{"compound": "H_i near the a-Al2O3/1L-MoS2 interface", "system": "0.4 Å inside 1L MoS2 from interface #1, 1 O neighbours at charge +1, 1 S neighbours at charge -1", "method": "TASK", "remark": "one site in one model; a metastable level in HSE06; includes a wider rearrangement of the stack; the same calculation in HSE06 missed its lab check", "transition level above valence band of monolayer MoS2 (0/-1) [eV]": 1.67}